DFT results

Crystal; Space group; System; Functional; Average Mössbauer isomer shift (IS) referenced to EuF3 [mm/s]
ν-EuBO3; -; recoil-free γ-ray resonance absorption by europium-151; r2SCAN; 0.8
Eu5Bi3; P63/mcm; recoil-free γ-ray resonance absorption by europium-151; r²SCAN+rVV10; -10.0
Eu3NpO7; P-1; recoil-free γ-ray resonance absorption by europium-151; r2SCAN; -3.2
Eu3ReO6; P21/c; recoil-free γ-ray resonance absorption by europium-151; r2SCAN; -6.6